| Compound | Symmetry | System | Method | Remark | Result |
|---|---|---|---|---|---|
| ZnS | F-43m, no. 216 | Sb_S at the (111) intrinsic stacking fault, charge -1 | r²SCAN | - | Bader charge of Sb (on the site nearest the fault plane) -0.56 e; distance from Sb to its nearest atom (on the site nearest the fault plane) 2.481 Å; Bader charge of Sb (far from the fault) -0.55 e; distance from Sb to its nearest atom (far from the fault) 2.477 Å |
| diffusive transport of tin along the Ir(111)/TiN(111) coincidence interface (TiN terminated by Ti) | - | matched at 16:13 surface cells, rotated by 13.9°, TiN strained by 0.8% and 0.8% | r²SCAN | this method missed its lab check; an idealized interface | energy of the substitutional Sn above the most stable state of Sn there 0.00 eV |
| GaAs | - | complex formed by a nitrogen atom occupying an arsenic lattice site and a gallium antisite on the arsenic site, charge +1, spin 1/2, about C1 symmetry, nucleus: As with 4 Ga at 2.44 to 2.54 Å, 3.83 Å from the atom with the most spin | PBEsol on HSE06 geometries | - | quadrupole coupling eQVzz/h of ⁷⁵As 23.4 MHz; net spin on the atom (in its Voronoi cell) 0.053 electrons |
| CH<sub>3</sub>C(O)CHC(CH<sub>2</sub>)O(ads) → CH<sub>3</sub>CCHC(CH<sub>2</sub>)O(ads) + O(ads) on Al-terminated Ni<sub>2</sub>Al<sub>3</sub>(10-11) | - | - | RPBE//rev-vdW-DF2 | - | activation barrier from the adsorbed reactant 0.41 eV |
| LaCl<sub>3</sub> (bulk) | P63/m | etch reaction LaCl3(s) + SMe2(g) → LaCl3(SMe2)(g) | ωB97M-V//r²SCAN+rVV10 | only r2SCAN+rVV10 has a lab check's verdict | overall reaction energy per atom removed 2.70 eV |
| Ir in place of one Ru atom 2.1 Å below the Al/Ru-terminated RuAl(110) surface | - | - | BEEF-vdW on rescaled rev-vdW-DF2 geometries | the same calculation in rev-vdW-DF2 missed its lab check on pure metals | substitution energy (Ir taken from solid Ir, Ru returned to solid Ru) -0.73 eV; segregation energy (from the like site 4.2 Å deep, negative if this site is favored) 0.08 eV |
| cleavage of the Si–Si bond in the Si cluster model SiF<sub>3</sub>-Si(OH)<sub>3</sub> by aqueous HF<sub>2</sub>⁻ | - | 3 further explicit waters, etchant at 1 mol/L, associative path | LC-ωPBE-D3(BJ)/SMD//B3LYP-D4 | this method missed its lab check; in ωB97M-V/SMD it lies below a neighboring minimum, so is no barrier from that side | Gibbs energy of the first transition state relative to the separated reactants (Si-F forms, 25 °C) 9.2 kJ/mol |
| Ga dangling bond with three N back-bonds and added OH near the SiO<sub>2</sub> interface on the polar faces of GaN | - | 0.7 Å into the GaN from interface 1, the Ga face, (0001), of GaN against SiO2 | r²SCAN | one site in one model; the site was built around H, so may be tight; a lower structure may be missing; its depth differs with its charge; not checked against measurements | binding energy (positive if bound) relative to a free OH radical (charge +1 before and after) 1.58 eV |
| initially bare bixbyite Y2O3(111), after adsorbing 9.3 HBr per nm² | - | removal of one surface atom as YBr3(g), 1.94 nm² cell | HSE06//r²SCAN+rVV10 | not checked against measurements; a rebuilt layer, which a real surface needn't reach; an upper bound | removal energy (at the easiest site found, with any ligands taken from the surface) 1.78 eV |
| amorphous ternary oxide containing indium and gallium in a mole ratio of 1 to 2 | - | O atom (bonded to 1 In and 2 Ga; 2.89 Å from the defect) at interstitial H (charge -1; as a hydroxyl; nearest metals Ga at 2.5 Å, In at 2.7 Å, Ga at 3.1 Å, In at 3.2 Å and Ga at 3.2 Å) | HSE06 on r²SCAN geometries | such values missed their lab check; a learned potential made the glass; the structure isn't a minimum in HSE06; metals trap two of the electrons, and in HSE06 such forms are almost never as stable as charge +1; includes a lasting rearrangement of the glass | quadrupole coupling C_Q of ¹⁷O 5.54 MHz |
| AlOs | Pm-3m, no. 221 | titanium atom occupying an osmium lattice site, rich limits set by the pure elements or spontaneous vacancies, ignoring other compounds | PBEsol on r²SCAN geometries | not checked against measurements | solution energy (Os-rich, Ti from bulk Ti) -0.21 eV; solution energy (Al-rich, Ti from bulk Ti) -0.92 eV |
| monoclinic HfO2 | P21/c | Ca on Hf's site next to interstitial F, charge -3, atom: O with 3 Hf at 1.98 to 2.87 Å, 1 Ca at 2.32 Å, 1 F at 2.37 Å and 1 O at 2.41 Å, 2.3 Å from the defect | HSE06 ΔSCF on r²SCAN geometries | such values missed their lab check | core-level O 1s binding-energy shift (relative to the same site in the perfect crystal) -1.53 eV; core-level O 1s binding-energy shift (relative to the mean over O's sites in the perfect crystal) -1.79 eV |
| 4H-SiC | P6<sub>3</sub>mc, no. 186 | complex formed by a phosphorus atom occupying a carbon lattice site and a magnesium atom occupying a silicon lattice site, 4H polytype, charge 0, spin 1/2, on the quasi-cubic site of C and the quasi-cubic site of Si, about Cs symmetry, nucleus: Si with 4 C at 1.87 to 1.91 Å, 1.88 Å from the atom with the most spin | DD-PBE0 on HSE06 geometries | - | net spin on the atom (in its Voronoi cell) 0.009 electrons |
| MgO | - | lithium atom occupying a magnesium lattice site, charge -1, atom: O with 5 Mg at 2.04 to 2.07 Å and 1 Li at 2.16 Å, 2.2 Å from the defect | PBEsol ΔSCF on r²SCAN geometries | such values missed their lab check | core-level O 1s binding-energy shift (relative to the perfect crystal) -0.73 eV |
| Si_1 on Mg(0001) | - | - | GGA-PBEsol | not checked against measurements | adsorption energy from the free atom (negative if bound) -3.606 eV |
| intermediate of the proton-transfer (protolysis) reaction PtF<sub>6</sub> + HCl → PtClF<sub>5</sub> + HF in the gas phase | - | triplet, whose only reacting bonds are the old Pt-F and the new H-F | ωB97M-V//ωB97X-D3(BJ) | not checked against measurements; strong spin-orbit coupling is left out | enthalpy at 298 K relative to the separated reactants -90.6 kJ/mol |